Calculated properties

We ran HSE06 on r2SCAN+rVV10 geometries on a heterobilayer of ZrSSe over GaSe, AbbA BcA stacked, with the ZrSSe layer's S, Zr and Se planes in that order going up (sites labeled bottom to top, uppercase for anions and lowercase for cations, strained to the same lattice parameter) (remark: not checked against measurements) and found that its VBM energy at 0.18 of the way from Γ to K, with the vacuum level above the slab set to zero is -6.302 eV, its fraction of the VBM state localized on layer 1 from the bottom is 89 %, its fraction of the VBM state localized on layer 2 from the bottom is 11 %, its CBM at M vs. vacuum (top surface) is -5.028 eV, its fraction of the CBM probability density in layer 1 from the bottom is 1 % and its fraction of the CBM probability density in layer 2 from the bottom is 99 %.
When a 6-layer stack of WSe2 in AbA BcB CaC AbA CaC BcB stacking (sites lettered from the bottom, anions in capitals) is calculated with LDA (remark: not checked against measurements), the VBM energy with the top-side vacuum level set to zero is -4.973 eV and the EC − E_vac,top is -4.046 eV.